First-principles data

orthorhombic IrAsS3 (#62) was studied in HSE06+D3, where its ΔH_f equals -0.40 eV per atom.